Computed values

[DD-PBE0 on HSE06 geometries] quartz (SiO₂) [P3₂21], complex of a B atom occupying a Si lattice site and the F interstitial (B(Si)–Fᵢ), charge -1, spin 1/2, about C1 symmetry, nucleus: F with 1 Si at 1.64 Å, part of the defect, 2.36 Å from the atom with the most spin: isotropic ¹⁹F hyperfine coupling constant = -0.10 MHz, anisotropic hf coupling A_aniso of ¹⁹F (A∥ = A_iso + 2A_aniso) = 7.23 MHz, integrated spin magnetization in the atom's Voronoi volume = 0.002 electrons
[r2SCAN on HSE06 geometries] monoclinic HfO2 [P21/c], interstitial F next to interstitial H, charge -1, spin 1/2, about C1 symmetry, nucleus: F with 3 Hf at 2.10 to 2.49 Å and 2 O at 2.25 Å, part of the defect, 3.45 Å from the atom with the most spin (remark: this charge is never the stable one; in a test radical the isotropic part was over 25% off the all-electron value): isotropic ¹⁹F hyperfine coupling constant = 3.56 MHz, anisotropic hf coupling A_aniso of ¹⁹F (A∥ = A_iso + 2A_aniso) = 2.63 MHz
[DD-PBE0 on HSE06 geometries] 4H-SiC, complex of a F atom occupying a C lattice site and the N interstitial (F(C)–Nᵢ), 4H polytype, charge +1, spin 1/2, on the hexagonal site of C, about Cs symmetry, nucleus: F with 1 Si at 1.62 Å, part of the defect, 1.96 Å from the atom with the most spin (remark: a lower, rearranged state exists): isotropic ¹⁹F hyperfine coupling constant = 506 MHz, anisotropic hf coupling A_aniso of ¹⁹F (A∥ = A_iso + 2A_aniso) = 173 MHz, integrated spin magnetization in the atom's Voronoi volume = 0.087 electrons
[DD-PBE0 on HSE06 geometries] InGaZnO₄ [P2/m], F interstitial (Fᵢ), Ga and Zn ordered in rows, charge +2, spin 3/2, about Cs symmetry, nucleus: F with 1 Ga at 1.92 Å and 2 Zn at 1.99 to 2.00 Å, part of the defect, 4.45 Å from the atom with the most spin: isotropic ¹⁹F hyperfine coupling constant = 16.8 MHz, anisotropic hf coupling A_aniso of ¹⁹F (A∥ = A_iso + 2A_aniso) = -13.9 MHz, integrated spin magnetization in the atom's Voronoi volume = 0.035 electrons